{"compound": "Br-doped 2H-MoS2 (P63/mmc) with 1.56% of S sites substituted (5.8×10²⁰ cm⁻³)", "system": "bulk layered host, neutral dopants in periodic supercell geometry, lattice held at undoped r2SCAN+rVV10 values, site sym. m, w/o SOC", "method": "LAK on r²SCAN+rVV10 geometries", "remark": "not checked against measurements; another form is close in energy, and other methods may prefer it", "shift on doping of the lowest level into which the conduction band edge splits (majority spin) [eV]": -0.474, "spectral weight of the lowest level into which the conduction band edge splits (majority spin) [%]": 10, "shift on doping of the second-lowest level into which the conduction band edge splits (majority spin) [eV]": -0.056, "spectral weight of the second-lowest level into which the conduction band edge splits (majority spin) [%]": 53, "shift on doping of the third-lowest level into which the conduction band edge splits (majority spin) [eV]": 0.068, "spectral weight of the third-lowest level into which the conduction band edge splits (majority spin) [%]": 32}
{"compound": "bare ZnO(10-10) in the wurtzite structure", "system": "ordered monolayer of the carboxylic acid C12H22O2 (R-COOH → RCOO* + H*, R = undec-10-enyl, H* on a surface anion), 3.98 molecules per square nanometre, with 2 in the computational cell", "method": "rev-vdW-DF2", "remark": "not checked against measurements", "reaction energy per molecule (from the uncoated surface and the gas, negative if favourable) [eV]": -2.85, "reaction energy per area (from the uncoated surface and the gas, negative if favourable) [eV/nm²]": -11.3}
{"compound": "4H-SiC", "space_group": "P63mc", "system": "P on Si's site next to S on C's site, 4H polytype, charge +1, Cs symmetry, local vibrational mode: the 2nd highest of 3, mostly of atoms other than the defect's P, in a phonon gap", "method": "r2SCAN meta-GGA", "remark": "its lab check passed, but had no case like this", "isotope shift of the harmonic wavenumber (¹³C in place of ¹²C at a C 1.81 Å from the defect's P) [cm-1]": -17.9}
{"compound": "rearranged form of fluorinated α-Al2O3(1-102), with terminal F and bridging F, after adsorbing 3.3 HF per nm²", "system": "periodic surface cell, 1.22 nm² in area", "method": "r²SCAN+rVV10", "remark": "a rebuilt layer, which a real surface needn't reach", "mean Bader charge before the modification (surface F bonded to 1 H of the added atoms) [e]": -0.89, "mean Bader charge after the modification (surface F bonded to 1 H of the added atoms) [e]": -0.81, "mean length of the intact back bonds to Al before the modification (surface F bonded to 1 H of the added atoms) [Å]": 1.857, "mean length of the intact back bonds to Al after the modification (surface F bonded to 1 H of the added atoms) [Å]": 1.798}
{"compound": "clean monoclinic HfO2(001) surface", "system": "N atom (bonded to H and 2 C, and to Hf of the surface) of intact adsorbed HNMe2, areal coverage of 0.95 per square nanometer", "method": "HSE06 ΔSCF on r²SCAN+rVV10 geometries", "remark": "its lab check passed, but had no case like this; the surface is metastable, as it has a lower form", "core-level N 1s binding energy (from the vacuum level of the adsorbate-free surface, calibrated to one measured line) [eV]": 405.96}
{"compound": "a layer of atomic O on the W(110) surface", "system": "5.3 O atoms/nm²", "method": "rev-vdW-DF2", "remark": "this method missed its lab check on pure metals", "mean adsorption energy per O atom (O taken from gaseous H2O minus H2, negative if exothermic) [eV]": -1.88}
{"compound": "isolated Cr adatom at the A step of stepped Al(111) (square microfacet)", "method": "transition-state theory on RPBE with r²SCAN+rVV10's prefactor", "remark": "the same calculation in r2SCAN+rVV10 missed its lab check on barriers", "rate per path of descending the step by a hop (25 °C) [s⁻¹]": 1.9e+06, "rate per path of descending the step by a hop (100 °C) [s⁻¹]": 3.2e+07, "rate per path of descending the step by a hop (250 °C) [s⁻¹]": 8.1e+08, "rate per path of descending the step by a hop (400 °C) [s⁻¹]": 4.8e+09}
{"compound": "the transition state of the gas-phase protolysis SiF4 + H2O2 → SiF3OOH + HF", "system": "singlet path", "method": "ωB97X-D3(BJ)", "Si-F distance (breaking bond) [Å]": 1.90, "Si-F Mayer bond order (breaking bond)": 0.62, "H-O distance (breaking bond) [Å]": 1.20, "H-O Mayer bond order (breaking bond)": 0.48, "Si-O distance (forming bond) [Å]": 1.79, "Si-O Mayer bond order (forming bond)": 0.86}
{"compound": "CW", "space_group": "#187", "system": "WC-type structure, under hydrostatic tension", "method": "r2SCAN meta-GGA", "remark": "not checked against measurements; in r2SCAN an instability sets in before the peak", "ideal hydrostatic tensile strength (first peak of the true stress) [GPa]": 66.8, "engineering mean linear strain at the peak stress [%]": 16, "ratio of the ideal strength to the triaxial modulus 3B": 0.055}
{"compound": "Cu", "space_group": "#225", "system": "Zr-S pair (Zr on Cu's site and S on Cu's site), 108-site cell, d_pair = 3.15 Å, site-to-site distance 3.57 Å, 4 host neighbors in common", "method": "RPBE on rescaled r²SCAN geometries", "remark": "the same calculation in r2SCAN missed its lab check on indium's pairs in Cu and Ag", "binding energy (positive if they attract) [eV]": -0.028}
{"compound": "amorphous In-Zn-O with In:Zn = 1:1", "system": "O atom (bonded to 2 In and 2 Zn; 3.40 Å from the defect) at an O vacancy with one H 2.2 Å away (charge -1; as H on metal; the missing O was bonded to 2 In and 1 Zn; the metals nearest to the vacant site are Zn at 1.7 Å, In at 1.7 Å, In at 1.9 Å, Zn at 3.1 Å and Zn at 3.5 Å)", "method": "r2SCAN meta-GGA", "remark": "such values missed their lab check; a learned potential made the glass; it may ionize in a larger cell; metals trap two of the electrons, and in HSE06 such forms are almost never as stable as charge +1", "quadrupole coupling C_Q of ¹⁷O [MHz]": -2.28, "field-gradient asymmetry η": 0.45}
{"compound": "ligand-exchange pathway from Si(CH3)(OCH3)3 + Al(CH3)3 to Si(CH3)2(OCH3)2 + Al(CH3O)(CH3)2 in the gas phase", "method": "transition-state theory with Eckart tunneling on ωB97M-V//ωB97X-D3(BJ)", "remark": "not checked against measurements", "log10 of the rate constant in cm³ molecule⁻¹ s⁻¹ (100 °C, high-pressure limit)": -21.7, "log10 of the rate constant in cm³ molecule⁻¹ s⁻¹ (200 °C, high-pressure limit)": -20.6, "log10 of the rate constant in cm³ molecule⁻¹ s⁻¹ (300 °C, high-pressure limit)": -19.9, "log10 of the rate constant in cm³ molecule⁻¹ s⁻¹ (400 °C, high-pressure limit)": -19.3}
{"compound": "amorphous SiO2 with 4.1 OH per nm²", "system": "etch step (*O)2Si(OH)2 + H2O(g) + H2O(g) → (*O)Si(OH)3 + *OH + H2O(g) (H2O breaking the Si-O back bond, with a second H2O as the proton's relay), at a site where one Si atom starts bonded to O at 1.60, O at 1.63, O at 1.64, O at 1.64 Å, 1.45 nm² cell", "method": "RPBE//r²SCAN+rVV10", "remark": "r2SCAN+rVV10 missed its lab check on barriers; a higher saddle may lie on the way; one patch of a glass that a learned potential made; one site of one small amorphous model; the surface is metastable, as it has a lower form", "reverse barrier (from the adsorbed products) [eV]": 0.96}
{"compound": "gas-phase reaction between WCl5 and GeH2 yielding the insertion product W(GeH2Cl)Cl4", "method": "ωB97M-V//ωB97X-D3(BJ)", "remark": "this method missed its lab check on transition metals' reaction enthalpies; strong spin-orbit coupling is left out; the bond is only partly broken in the product", "reaction enthalpy at 298 K [kJ/mol]": -184.3, "Gibbs energy of reaction at 100 °C and 1 bar [kJ/mol]": -125.2, "Gibbs energy of reaction at 200 °C and 1 bar [kJ/mol]": -109.4, "Gibbs energy of reaction at 300 °C and 1 bar [kJ/mol]": -93.7, "Gibbs energy of reaction at 400 °C and 1 bar [kJ/mol]": -78.2}
{"compound": "β-phase Si3N4 (0001) surface functionalized with NH2 at 6.0 groups/nm² and NH at 6.0 groups/nm²", "system": "etch step (*N)2(*NH)Si(OH) + HF(g) + H2O(g) → (*N)2SiF(OH)···*NH2 + H2O(g) (HF adding across the Si-N back bond (to *NH), with H2O as the proton's relay), simulation box with 1.50 nm² in-plane area", "method": "HSE06-D3(BJ)//r²SCAN+rVV10 with a CCSD(T) cluster correction", "remark": "r2SCAN+rVV10 missed its lab check on barriers; a better way to the gas may need less; a proton is already shared or passed in the adsorbed state", "overall barrier (largest rise from any state to a later one, desorption included) [eV]": 1.87}
{"compound": "the reaction HCHO* → CH2* + O* on Rh(111) precovered with 1.9 (MeCp) per nm²", "system": "1.57 nm² cell", "method": "r²SCAN+rVV10//rev-vdW-DF2", "remark": "the same calculation in rev-vdW-DF2 missed its lab check on clean surfaces' barriers; the slab's lower magnetic state isn't used; the clean surface's cell may differ in width", "energy of the transition state less that on the clean surface, both relative to the gas [eV]": 0.03}
{"compound": "the reaction 3 MoH2Cp2(g) + 2 Si2Cl6(g) + 12 H2(g) → Mo3Si(s) + 3 SiCl4(g) + 15 C2H4(g)", "method": "RPBE//rev-vdW-DF2", "remark": "this method missed its lab check, putting depositions too far uphill", "electronic reaction energy [eV]": -4.44, "reaction free energy with each gas at 1 bar (200 °C) [eV]": -5.57, "reaction free energy with each gas at 1 bar (300 °C) [eV]": -6.19, "reaction free energy with each gas at 1 bar (400 °C) [eV]": -6.75}
{"compound": "gaseous VCl3(NMe2)", "system": "name: trichloro(dimethylamido)vanadium", "method": "binary-encounter-Bethe (BEB) theory on G0W0 levels//ωB97X-D3(BJ)", "remark": "not checked against measurements", "electron-impact ionization rate coefficient (Maxwellian electrons, kT = 2 eV) [m³/s]": 4.5e-16, "electron-impact ionization rate coefficient (Maxwellian electrons, kT = 3 eV) [m³/s]": 4.1e-15, "electron-impact ionization rate coefficient (Maxwellian electrons, kT = 5 eV) [m³/s]": 2.8e-14, "electron-impact ionization rate coefficient (Maxwellian electrons, kT = 10 eV) [m³/s]": 1.5e-13}
{"compound": "rutile GeO2", "space_group": "P42/mnm", "system": "N on O's site, net spin 0 μB at charge +5 and 1 μB at charge +4, in a metastable form at charge +5", "method": "DD-r²SCAN", "remark": "it has rearranged away from the named sites; the same atoms are lower as another defect; an unsure charge correction; such values missed their lab check", "relaxation energy (charge +5, from the geometry of charge +4) [eV]": 1.63, "Huang Rhys factor (charge +5, from the geometry of charge +4)": 35, "effective phonon energy (charge +5, along the +5/+4 configuration coordinate) [meV]": 41, "relaxation energy (charge +4, from the geometry of charge +5) [eV]": 1.75, "Huang Rhys factor (charge +4, from the geometry of charge +5)": 37, "effective phonon energy (charge +4, along the +5/+4 configuration coordinate) [meV]": 43}
{"compound": "pristine Ru(0001)", "system": "band of the Ru-C stretch of C bonded to Ni, O and Ru (mixed with the motion of the slab's own bonds; skeletal bend at Ni bonded to three C and three Ru; 2 modes per cell) at the reacting site after the step Ni(CO)4 → Ni(CO)3* + CO*, computational cell 1.0 nm² in area", "method": "rev-vdW-DF2", "remark": "the product may have lower forms", "mean length of the stretching bonds [Å]": 1.947}
{"compound": "transition state of the gas-phase silylation Ni(tmeda)Cl2 + SiHCl3 → Ni(SiCl3)(tmeda)Cl + HCl", "system": "triplet path; tmeda: tetramethylethylenediamine", "method": "ωB97X-V", "H-Cl distance (forming bond) [Å]": 1.43, "H-Cl Mayer bond order (forming bond)": 0.58}
{"compound": "the gas-phase ligand exchange Ti(CH3)Cl3 + SiH2Cl2 → TiHCl3 + SiHCl2CH3", "method": "ωB97X-D3(BJ)", "Ti-H distance (new bond in the first product) [Å]": 1.65, "Ti-H Mayer bond order (new bond in the first product)": 0.97, "Hirshfeld charge on the Ti in the first product [e]": 0.44, "Si-C distance (new bond in the second product) [Å]": 1.85, "Si-C Mayer bond order (new bond in the second product)": 1.15, "Hirshfeld charge on the Si in the second product [e]": 0.36}
{"compound": "wurtzite AlN", "space_group": "P63mc", "system": "S on N's site next to Ti on Al's site, charge +1, spin 1/2, about Cs symmetry, nucleus: N with 3 Al at 1.86 to 1.88 Å and 1 Ti at 1.99 Å, 1.99 Å from the atom with the most spin, mean of 2 alike", "method": "r²SCAN on HSE06 geometries", "remark": "in a test radical the isotropic part was over 25% off the all-electron value", "isotropic ¹⁴N hyperfine coupling a [MHz]": -0.66, "axial ¹⁴N hyperfine coupling b (A∥ = a + 2b) [MHz]": 1.47}
{"compound": "an O vacancy with added F near the interface of amorphous HfO2 on amorphous Al2O3", "system": "0.1 Å into the amorphous Al2O3 from interface 1", "method": "r2SCAN meta-GGA", "remark": "one site in one model; includes a wider rearrangement of the stack; not checked against measurements", "binding energy (positive if bound) relative to interstitial F 5.2 Å into the amorphous HfO2 (Fermi level at the CBM of amorphous HfO2) [eV]": -1.15}